Simulation summary

1. amorphous oxide of In and Ga in the atomic ratio 1:2, O atom (bonded to 1 In and 3 Ga; to 3 Ga without the defect; 3.55 Å from the defect) at an O vacancy (charge 0; the missing O was bonded to 1 In and 2 Ga; nearest metals Ga at 1.7 Å, In at 1.8 Å, Ga at 2.4 Å, Ga at 3.4 Å and Ga at 3.4 Å): HSE06 on r2SCAN geometries (remark: such values missed their lab check; a learned potential made the glass; it may ionize in a larger cell) electric quadrupole coupling constant C_Q of the O-17 nucleus 2.24 MHz
2. amorphous In-Ga-Zn-O (In:Ga:Zn = 3:2:1), O atom (bonded to 2 Ga and 1 Zn; to 1 In, 2 Ga and 1 Zn without the defect; 2.62 Å from the defect) at an O vacancy holding two H (charge 0; as two H on metals; the missing O was bonded to 2 In, 1 Ga and 1 Zn; nearest metals Zn at 1.7 Å, Ga at 2.0 Å, In at 2.8 Å, In at 2.8 Å and In at 3.2 Å): r²SCAN (remark: such values missed their lab check; a learned potential made the glass; includes a lasting rearrangement of the glass) electric quadrupole coupling constant C_Q of the O-17 nucleus 4.82 MHz, quadrupole asymmetry parameter η 0.67
3. amorphous In-Ga-Zn oxide (In:Ga:Zn = 1:2:1), O atom (bonded to 2 Ga and 1 Zn; 3.34 Å from the defect) at interstitial H (charge -1; as a hydroxyl; nearest metals Zn at 2.5 Å, Ga at 2.5 Å, Ga at 2.6 Å, Zn at 2.9 Å and Ga at 3.1 Å): r²SCAN (remark: such values missed their lab check; a learned potential made the glass; it may ionize in a larger cell; metals trap two of the electrons, and in HSE06 such forms are almost never as stable as charge +1; includes a lasting rearrangement of the glass) electric quadrupole coupling constant C_Q of the O-17 nucleus 4.89 MHz, quadrupole asymmetry parameter η 0.41
4. amorphous Ga2O3, O atom (bonded to 3 Ga at 1.85 to 1.88 Å) (the lower in coupling of 2 such), defect-free quenched configuration #8: HSE06 on r2SCAN geometries (remark: such values missed their lab check; a learned potential made the glass) electric quadrupole coupling constant C_Q of the O-17 nucleus 5.10 MHz
5. amorphous oxide of In and Ga in the atomic ratio 1:5, O atom (of a hydroxyl; neighbours Ga at 1.97 Å (which has 5 O), Ga at 2.10 Å (5 O), Ga at 2.23 Å (5 O); H at 0.964 Å; 0.96 Å from the defect) at interstitial H (charge -1; as a hydroxyl; nearest metals Ga at 2.6 Å, Ga at 2.6 Å, Ga at 2.7 Å, Ga at 2.8 Å and Ga at 3.0 Å): LAK on r2SCAN geometries (remark: such values missed their lab check; a learned potential made the glass; metals trap two of the electrons, and in HSE06 such forms are almost never as stable as charge +1; includes a lasting rearrangement of the glass) electric quadrupole coupling constant C_Q of the O-17 nucleus -7.28 MHz, quadrupole asymmetry parameter η 0.48
6. amorphous In-Zn oxide (In:Zn = 1:1), O atom (neighbours Zn at 1.88 Å (which has 4 O), In at 2.01 Å (4 O), In at 2.15 Å (6 O); 2.73 Å from the defect) at an O vacancy holding two H (charge 0; as two H on metals; the missing O was bonded to 3 In and 1 Zn; nearest metals Zn at 1.9 Å, In at 2.1 Å, In at 2.2 Å, In at 2.8 Å and In at 3.0 Å): HSE06 on r2SCAN geometries (remark: such values missed their lab check; a learned potential made the glass) electric quadrupole coupling constant C_Q of the O-17 nucleus 5.38 MHz, quadrupole asymmetry parameter η 0.34
7. amorphous In-Ga-Zn-O (In:Ga:Zn = 2:3:1), O atom (bonded to 2 In and 2 Zn; 3.50 Å from the defect) at an O vacancy with one H 3.4 Å away (charge -1; as H on metal; the missing O was bonded to 2 In, 1 Ga and 1 Zn; the metals nearest to the vacant site are In at 1.5 Å, In at 1.8 Å, In at 2.6 Å, In at 2.8 Å and Ga at 3.4 Å): r²SCAN (remark: such values missed their lab check; a learned potential made the glass; metals trap two of the electrons, and in HSE06 such forms are almost never as stable as charge +1; the sign means little, as η is near 1) electric quadrupole coupling constant C_Q of the O-17 nucleus 1.36 MHz, quadrupole asymmetry parameter η 0.90
8. amorphous oxide of In and Ga in the atomic ratio 2:1, O atom (bonded to 3 In and 1 Ga; 2.75 Å from the defect) at an O vacancy (charge +2; the missing O was bonded to 4 In; nearest metals In at 2.3 Å, In at 2.4 Å, In at 2.5 Å, In at 2.8 Å and In at 3.0 Å): HSE06 on r2SCAN geometries (remark: such values missed their lab check; a learned potential made the glass) electric quadrupole coupling constant C_Q of the O-17 nucleus -2.71 MHz
9. amorphous In-Ga-Zn-O (In:Ga:Zn = 2:1:1), O atom (bonded to 2 In and 2 Zn; 3.57 Å from the defect) at an O vacancy (charge +2; the missing O was bonded to 3 In and 1 Ga; nearest metals In at 2.2 Å, In at 2.3 Å, Ga at 2.4 Å, In at 2.5 Å and In at 3.3 Å): HSE06 on r2SCAN geometries (remark: such values missed their lab check; a learned potential made the glass) electric quadrupole coupling constant C_Q of the O-17 nucleus 2.23 MHz
10. amorphous oxide of In and Zn in the atomic ratio 1:3, O atom (bonded to 4 Zn at 1.98 to 2.11 Å), defect-free quenched configuration #5: r²SCAN (remark: such values missed their lab check; a learned potential made the glass) electric quadrupole coupling constant C_Q of the O-17 nucleus -2.20 MHz, quadrupole asymmetry parameter η 0.72
11. amorphous In-Ga-Zn-O (In:Ga:Zn = 4:1:1), O atom (bonded to 3 In; 3.66 Å from the defect) at an O vacancy (charge +2; the missing O was bonded to 4 In; nearest metals In at 2.0 Å, In at 2.3 Å, In at 2.5 Å, In at 2.6 Å and In at 3.1 Å): LAK on r2SCAN geometries (remark: such values missed their lab check; a learned potential made the glass; includes a lasting rearrangement of the glass) electric quadrupole coupling constant C_Q of the O-17 nucleus 2.34 MHz
12. a-InGaZnO4 obtained at a quenching rate of 3 K ps⁻¹, O atom (bonded to 3 In and 1 Zn at 2.01 to 2.23 Å), defect-free quenched configuration #6: HSE06 on r2SCAN geometries (remark: such values missed their lab check; a learned potential made the glass) electric quadrupole coupling constant C_Q of the O-17 nucleus 2.54 MHz
13. amorphous In-Ga-Zn oxide (In:Ga:Zn = 3:1:1), O atom (bonded to 2 In and 1 Ga; 2.67 Å from the defect) at an O vacancy with one H 2.9 Å away (charge -1; as H on metal; the missing O was bonded to 2 In, 1 Ga and 1 Zn; the metals nearest to the vacant site are Ga at 1.4 Å, In at 2.0 Å, In at 2.2 Å, Zn at 2.4 Å and Ga at 3.2 Å): r²SCAN (remark: such values missed their lab check; a learned potential made the glass; the structure isn't a minimum in HSE06; it may ionize in a larger cell; metals trap two of the electrons, and in HSE06 such forms are almost never as stable as charge +1) electric quadrupole coupling constant C_Q of the O-17 nucleus 2.63 MHz, quadrupole asymmetry parameter η 0.78
14. amorphous oxide of Ga and Zn in the atomic ratio 1:5, O atom (bonded to 4 Zn; 3.75 Å from the defect) at interstitial H (charge -1; as a hydroxyl; nearest metals Ga at 2.4 Å, Zn at 2.4 Å, Zn at 2.8 Å, Zn at 3.0 Å and Zn at 3.1 Å): HSE06 on r2SCAN geometries (remark: such values missed their lab check; a learned potential made the glass; metals trap two of the electrons, and in HSE06 such forms are almost never as stable as charge +1; includes a lasting rearrangement of the glass) electric quadrupole coupling constant C_Q of the O-17 nucleus 1.51 MHz
15. amorphous In-Ga-Zn-O (In:Ga:Zn = 2:1:3), O atom (bonded to 2 In, 1 Ga and 1 Zn at 1.87 to 2.49 Å), defect-free quenched configuration #6: HSE06 on r2SCAN geometries (remark: such values missed their lab check; a learned potential made the glass) electric quadrupole coupling constant C_Q of the O-17 nucleus 4.13 MHz
16. amorphous In-Zn oxide (In:Zn = 1:5), O atom (bonded to 4 Zn at 1.96 to 2.03 Å), defect-free, quenched sample 5: r²SCAN (remark: such values missed their lab check; a learned potential made the glass) electric quadrupole coupling constant C_Q of the O-17 nucleus 2.45 MHz, quadrupole asymmetry parameter η 0.57